4H-SiC (P6_3mc, hexagonal), C on the Si site complexed with the Si vacancy, 4H polytype, charge -3, spin 1/2, on the hexagonal site of Si and the quasi-cubic site of Si, about Cs symmetry, nucleus: C with 4 Si at 1.87 to 1.91 Å, 2.91 Å from the atom with the most spin, mean of 2 alike; HSE06 hybrid DFT; isotropic ¹³C hyperfine coupling a: 22.4 MHz; axial ¹³C hyperfine coupling b (A∥ = a + 2b): 3.41 MHz; net spin on the atom (in its Voronoi cell): 0.033 electrons; net s spin on the atom (in its PAW sphere): 0.004 electrons; net p spin on the atom (in its PAW sphere): 0.017 electrons